Q: What does PBEsol on r²SCAN geometries give for substitutional Fe on the Al sublattice at an anti-phase boundary on (110) in cubic NiAl (Pm-3m, No. 221) (shift vector 1/2[1-11], laterally offset from the ideal fault structure) (remark: not checked against measurements)?
A: The E_seg at the site nearest the fault plane, negative for binding is -0.127 eV.

Task: estimate the HSE06 on r²SCAN+rVV10 geometries result for CaHfO3 in its perovskite form (coherently strained (001) film, biaxial ε_∥ = -3%, P21/m symmetry) (remark: not checked against measurements).
Answer: theoretical electronic band gap 6.14 eV

Task: estimate the r2SCAN result for an O atom (bonded to 1 In and 3 Zn; 3.09 Å from the defect) at an O vacancy holding one H (charge -1; as H on metal; the missing O was bonded to 1 In and 3 Zn; nearest metals In at 1.4 Å, Zn at 1.8 Å, Zn at 2.1 Å, Zn at 2.7 Å and Zn at 3.3 Å) in amorphous In-Zn oxide (In:Zn = 1:3) (remark: not checked against measurements; a learned potential made the glass; it may ionize in a larger cell; metals trap two of the electrons, and in HSE06 such forms are almost never as stable as charge +1; without the cell's charged background, about 0.2 eV higher per unit of positive charge; with the core hole its sign may differ).
Answer: O 1s XPS binding energy shift (initial-state approximation) referenced to the mean of all O sites in the defect-free film -0.10 eV and O 1s binding energy shift in the initial-state approximation, relative to the same atom without the defect 0.04 eV

Task: estimate the r²SCAN+rVV10 result for MoOCl4 adsorbed on a full inhibitor layer of aniline (bound by aniline + OH* → C6H6N* + H2O; 4.5 per nm²), less one molecule per cell, on amorphous Al2O3 with 7.2 OH/nm² (in-plane cell area 1.11 nm²) (remark: not checked against measurements; includes a rearrangement of the surface; one patch of a glass that a learned potential made; the slab has a lower form).
Answer: ΔE_ads for the molecularly adsorbed state (negative = stable) -1.25 eV

Task: estimate the HSE06-D3(BJ)//r²SCAN+rVV10 result for the etch step (*Si)2(*SiH)SiH + NH3(g) → (*Si)2SiH(NH2) + *SiH2 (NH3 breaking the Si-Si dimer bond) on (2×1)-reconstructed Si(100) carrying one H on every dimer atom (1.18 nm² slab cell) (remark: not checked against measurements).
Answer: E_ads of the reactant prior to reaction (more negative = stronger binding) -0.21 eV and reaction energy ΔE_r from the isolated reactants to the product -0.31 eV

Q: What does HSE06 on r²SCAN+rVV10 geometries give for monoclinic (P21/c) HfO2 with La on 12.5% of the cation sites and F on 6.25% of the anion sites (stress-free, one quasi-random Hf28La4O60F4 cell) (remark: not checked against measurements)?
A: The energy above the polar orthorhombic phase (Pca2_1) is -49.4 meV per formula unit.

Q: What does rev-vdW-DF2 give for SiC surface species on a TaSi2(10-12) slab with silicon termination?
A: The net Bader charge of the adsorbate is -1.80 e, the ΔWF on adsorption, 1.53 nm² per adsorbate is -0.05 eV and the upper end of the adsorbate's harmonic vibrational spectrum is 752 cm-1.

Q: What does DD-r²SCAN + one-dimensional multiphonon theory with HSE06 coupling give for H at an interstitial site in cubic C (Fd-3m, No. 227) (spin-polarized, total moment 0 μB at charge state +1 and 1 μB at charge state 0) (remark: from an extrapolated curve; other routes probably dominate; such values missed their lab check badly, and real capture can be far faster)?
A: The direct multiphonon-emission cross section for conduction-band electron capture at room temperature, q = +1 is 6e-24 cm².

Task: estimate the r2SCAN result for an O vacancy (charge +1) in amorphous In-Ga oxide (In:Ga = 1:5) (remark: not checked against measurements; a learned potential made the glass; such forms are almost never the stable ones; some sites may ionize in a larger cell; some sites aren't minima in HSE06).
Answer: standard deviation of the full EPR spectrum due to In, Ga and H hyperfine coupling, averaged over 25 sites 128.9 mT, rms width of the whole ESR spectrum from In, Ga and H hyperfine splittings (smallest of 25 sites) 51.5 mT, maximum standard deviation of the full EPR spectrum due to In, Ga and H hyperfine coupling among 25 sites 392.3 mT and standard deviation (1σ) across 25 sites of the overall rms ESR linewidth from In, Ga and H hyperfine coupling 89.0 mT

Task: estimate the r²SCAN-D4/SMD//B3LYP-D4 result for the oxidation by H2O2(aq) combined with H3O⁺ of the germanium-silicon bond in the Ge(SiH3)(OH)2-SiH3 cluster used to model SiGe (3 extra explicit H2O, preassociated etchant at 1 mol/L, multistep oxidation) (remark: this method missed its lab check).
Answer: relative Gibbs energy of the pre-reactive complex (25 °C, separated reactants as zero) -2.3 kJ/mol, ΔG for forming the first intermediate from the separated reactants at 25 °C, prior to bond cleavage 61.4 kJ/mol, G(TS2) − G(separated reactants) for the Ge–Si bond-breaking step at 25 °C 80.1 kJ/mol, free energy of INT2 (bond broken, no replacement group bound) with respect to the isolated reactants at 25 °C 13.4 kJ/mol, Gibbs energy of the third transition state relative to the separated reactants (Ge-O forms, O-O breaks and 2 H transfers, 25 °C) 26.7 kJ/mol and Gibbs free energy of the product complex relative to the separated reactants at 25 °C -448.9 kJ/mol

Task: estimate the ωB97M-V//ωB97X-D3(BJ) result for the gas-phase dissociation MoCpCl2⁺ → MoCl2 + Cp⁺ (remark: not checked against measurements).
Answer: E_diss at 0 K 4.77 eV

Q: What does r²SCAN+rVV10 give for HfO2 in the orthorhombic Pbcn structure with 6.25% Sc on the cation sublattice and 1.56% charge-compensating vacancies on the O sublattice (in-plane lattice fixed to the polar phase's (001) plane at -3% biaxial strain, most stable orientation of this phase, one Hf30Sc2O63 special quasirandom structure) (remark: not checked against measurements)?
A: The ΔE vs. polar Pca21 film is 20.0 meV per formula unit.

Q: What does PBE0-D3(BJ) give for the gas-phase reaction CH3NC(CH3)NCO → CH3NCCH2 + NHCO (remark: not checked against measurements)?
A: The 298 K enthalpy of reaction is 130.8 kJ/mol and the reaction entropy at 298 K and 1 bar is 167 J/(mol K).

Task: estimate the r²SCAN+rVV10 result for the reaction RuO4 → RuO3* + O* at a full inhibitor layer of 1,2,4-triazole (bound by triazole → C2H2N3* + ½ H2; 5.4 per nm²) on clean copper (111) surface (in-plane cell area 1.48 nm²) (remark: the inhibitors move aside, over an unknown barrier).
Answer: Bader charge of the reacting Ru atom at the transition state 1.73 e and Bader charge of the reacting O atom at the transition state -1.08 e

Q: What does r²SCAN+rVV10 give for the fluorinated (110) surface of rutile SnO2, with initial terminal and bridging F coverages of 4.7 and 4.7 nm⁻², respectively, after substituting 2 F for each of 2.3 O per nm² (1.29 nm² slab cell) (remark: a rebuilt layer, which a real surface needn't reach; sensitive to the slab's thickness)?
A: The average Bader charge before modification on lifted surface Sn bonded to 3 added F is 2.68 e, the average Bader atomic charge after the modification, for lifted surface Sn bonded to 3 of the added F is 2.78 e, the mean length of the intact back bonds to F before the modification (lifted surface Sn bonded to 3 F of the added atoms) is 2.080 Å and the mean length of the intact back bonds to F after the modification (lifted surface Sn bonded to 3 F of the added atoms) is 2.211 Å.

Q: What does r2SCAN give for an O atom (bonded to 1 In and 2 Ga; 3.08 Å from the defect) at an O vacancy holding two H (charge 0; as two H on metals; the missing O was bonded to 1 In, 2 Ga and 1 Zn; nearest metals Zn at 1.9 Å, Ga at 2.0 Å, In at 2.2 Å, Ga at 3.0 Å and Ga at 3.2 Å) in amorphous In-Ga-Zn oxide (In:Ga:Zn = 1:2:1) (remark: not checked against measurements; a learned potential made the glass; includes a lasting rearrangement of the glass; with the core hole its sign may differ)?
A: The O 1s XPS binding energy shift (initial-state approximation) referenced to the mean of all O sites in the defect-free film is 0.45 eV and the O 1s binding energy shift in the initial-state approximation, relative to the same atom without the defect is 0.12 eV.